With r2SCAN, we obtain for NaMoCl6 (space group R-3, #148) a density of states within about 0.2 eV of the Fermi energy of 0.597 states/eV per atom, a spin polarisation near the Fermi level of 100 % and a highest spin magnetic moment among all atomic sites of 0.839 μB.

Calculations on TiPb2S3Se3 (space group P3m1, #156) (constrained to the TiSn2S3Se3 lattice) with SCAN yield a density of states within about 0.2 eV of the Fermi energy of 0.199 states/eV per atom.

Calculations on Ta3Cr (space group P4/mmm, #123) with LDA yield a density of states within about 0.2 eV of the Fermi energy of 1.174 states/eV per atom and an average Fermi velocity of 4.617 10⁵ m/s.

Calculations on ZnSnBi2 (space group I-42d, #122) (under uniaxial strain of -1.5% in the [001] direction) with PBEsol yield a density of states within about 0.2 eV of the Fermi energy of 0.104 states/eV per atom, an E_strain of 0.700 meV per atom and a uniaxial tensile stress (negative in compression) of -0.446 GPa.

Calculations on Mg3Sc (space group P6_3/mmc, #194) with PBEsol yield a density of states within about 0.2 eV of the Fermi energy of 0.956 states/eV per atom.

With WC, we obtain for V6CN2 (space group P-31m) a density of states within about 0.2 eV of the Fermi energy of 0.535 states/eV per atom.

Calculations on Cr3Si-type Nb3Rh with r2SCAN yield a density of states within about 0.2 eV of the Fermi energy of 0.657 states/eV per atom, a Voigt–Reuss–Hill shear modulus of 93.67 GPa, a Hill-averaged Young's modulus of 245.3 GPa, a C11 of 400.6 GPa, a C12 of 121.5 GPa and a C44 of 71.35 GPa.

Calculations on FeB-type TiSi (space group Pnma) (+0.5% biaxial strain in the (001) plane) with HSE06 yield a density of states within about 0.2 eV of the Fermi energy of 0.180 states/eV per atom.

Calculations on Hf2TiN (space group P6_3/mmc, #194) with TM yield a density of states within about 0.2 eV of the Fermi energy of 0.863 states/eV per atom.

With vdW-DF3-opt2, we obtain for Ca4Ru (space group Pm-3m, #221) a density of states within about 0.2 eV of the Fermi energy of 0.932 states/eV per atom, a Voigt–Reuss–Hill shear modulus of 14.91 GPa, a Hill-averaged Young's modulus of 38.08 GPa, a C11 of 59.34 GPa, a C12 of 13.06 GPa and a C44 of 11.02 GPa.

With SG4, we obtain for GaInSb2Te6 (space group Imm2, #44) a density of states within about 0.2 eV of the Fermi energy of 0.442 states/eV per atom.

Calculations on ZrMoPt4 (space group Pmmm, #47) with optB86b-vdW yield a density of states within about 0.2 eV of the Fermi energy of 0.636 states/eV per atom.

With HSE06, we obtain for CaPtAu2 (space group P4/mmm, #123) a density of states within about 0.2 eV of the Fermi energy of 0.137 states/eV per atom, a Voigt–Reuss–Hill shear modulus of 37.96 GPa, a Hill-averaged Young's modulus of 102.3 GPa, a C11 of 159.4 GPa, a C12 of 75.77 GPa and a C13 of 96.13 GPa.

With WC, we obtain for epsilon-Ag3Sn a density of states within about 0.2 eV of the Fermi energy of 0.267 states/eV per atom.

With r²SCAN+SOC, we obtain for RuAuSn4 (space group P4/mmm) a density of states within about 0.2 eV of the Fermi energy of 0.350 states/eV per atom.

Calculations on Pd (space group Fm-3m, #225) (uniaxially strained by +3.6% along [110], zero transverse strain) with PBEsol yield a density of states within about 0.2 eV of the Fermi energy of 2.244 states/eV per atom, an average Fermi velocity of 2.902 10⁵ m/s, a polarization-averaged intraband plasma energy of 7.278 eV, a product of resistivity and electron mean free path, averaged over directions of 4.203 10⁻¹⁶ Ω m², an E_strain of 15.06 meV per atom and a uniaxial tensile stress (negative in compression) of 8.516 GPa. In the lab, unstrained Pd (Fm-3m) shows a plasma energy of 5.67 eV (from infrared Drude fit, optical).

With r²SCAN+D3(BJ)+SOC, we obtain for Mg2RuGa3 (space group R-3m, #166) (-3% biaxial strain parallel to (0001)) a density of states within about 0.2 eV of the Fermi energy of 0.327 states/eV per atom, an E_strain of 19.32 meV per atom and an average in-plane normal stress (+ tensile, − compressive) of -6.875 GPa.

Calculations on Cd2InN (space group R-3m, #166) (constrained to the Mg2InN lattice) with HSE03 yield a density of states within about 0.2 eV of the Fermi energy of 0.349 states/eV per atom and an average Fermi velocity of 5.099 10⁵ m/s.

Calculations on Pt3Au2 (space group P-3m1) (+3% biaxial strain in the (11-20) plane, other dimensions held) with mBEEF yield a density of states within about 0.2 eV of the Fermi energy of 0.879 states/eV per atom, an E_strain of 37.88 meV per atom and an average in-plane normal stress (+ tensile, − compressive) of 11.98 GPa.

Calculations on 2H-NbS2 (space group P6_3/mmc, #194) (uniaxially strained by +3% along [11-20], zero transverse strain) with MS-B86bl yield a density of states within about 0.2 eV of the Fermi energy of 0.939 states/eV per atom.

Calculations on Ge3Pb3C2 (space group R3m, #160) with optB88-vdW yield a density of states within about 0.2 eV of the Fermi energy of 0.238 states/eV per atom.

Calculations on Sc3InO (space group Pmmm, #47) with r²SCAN-L yield a density of states within about 0.2 eV of the Fermi energy of 0.587 states/eV per atom.

With r2SCAN, we obtain for TiVGe2Si2 (space group C2, #5) a density of states within about 0.2 eV of the Fermi energy of 0.349 states/eV per atom, a polarization-averaged intraband plasma energy of 3.778 eV and a product of resistivity and electron mean free path, averaged over directions of 19.55 10⁻¹⁶ Ω m².

Calculations on TiW2NbC4 (space group Pmm2, #25) with PBEsol yield a density of states within about 0.2 eV of the Fermi energy of 0.380 states/eV per atom, a Voigt–Reuss–Hill shear modulus of 212.2 GPa, a Hill-averaged Young's modulus of 527.8 GPa, a polycrystalline Poisson's ratio ν (Hill average) of 0.244, a vL (polycrystal) of 7.478 km/s and a polycrystalline transverse sound velocity of 4.353 km/s.